First-principles data

HSE06 run on interstitial H near the HfO2/Ge(001) interface, 3.9 Å into Ge from interface 1, upper Ge(001)/HfO2 interface, 1 Ge bonds at q = +1, 1 Ge bonds at q = -1 (remark: one site in one model; one charge is only metastable; includes a wider rearrangement of the stack; not converged with the cell's size; its depth differs with its charge; this method missed its lab check) finished: transition level above valence band of Ge (+1/0) = 2.94 eV, transition level below conduction band of Ge (+1/0) = -2.27 eV, transition level above valence band of amorphous HfO2 (+1/0) = 4.78 eV, transition level below conduction band of amorphous HfO2 (+1/0) = 0.78 eV, transition level above valence band of Ge (+1/-1) = 1.62 eV, transition level below conduction band of Ge (+1/-1) = -0.95 eV
HSE06 run on missing O atom near the interface of a GeO2 film on Ge(111), 3.0 Å from interface 1 in a-GeO2, coordinated by 2 Ge (remark: one site in one model; a metastable level; not converged with the cell's size; this method missed its lab check) finished: transition level above valence band of Ge (+2/+1) = 0.04 eV, transition level below conduction band of Ge (+2/+1) = 0.63 eV, transition level above valence band of amorphous GeO2 (+2/+1) = 3.42 eV, transition level below conduction band of amorphous GeO2 (+2/+1) = 1.76 eV
TASK run on missing O atom near the interface of a SiO2 film on Ge(001), 2.8 Å from interface 2 in a-SiO2, coordinated by 2 Si (remark: one site in one model; one charge is only metastable; the same calculation in HSE06 missed its lab check) finished: transition level above valence band of Ge (+1/0) = -1.91 eV
r²SCAN run on interstitial H near the Al2O3/Ge(001) interface, 3.9 Å into Ge from interface 1, upper Ge(001)/Al2O3 interface, 2 Ge bonds at q = +1, 1 Ge bonds at q = -1 (remark: one site in one model; the same calculation in HSE06 missed its lab check) finished: transition level above valence band of Ge (+1/-1) = 0.14 eV